- single C atom inserted into amorphous W4N, mean over cells: r2SCAN on a learned potential's geometries (remark: a learned potential made the glass) mean hop length along the easiest endless path 1.5 Å
- single C atom inserted into amorphous Ta50C25N25, mean over cells: r2SCAN on a learned potential's geometries (remark: one hop may have a higher saddle; exchange with the host's own atoms wasn't searched, and may be easier; a learned potential made the glass) mean hop length along the easiest endless path 1.4 Å